Simulation summary

Compound; Case; Method; TS bond length of the Al–Cl bond that is cleaved [Å]; Lower-bound estimate of the transition structure's imaginary frequency [cm-1]
bare TiN(100) facet; reaction AlCl3 → AlCl2* + Cl* (dissociative adsorption), 1.16 nm² supercell; r2SCAN+rVV10; 3.94; 66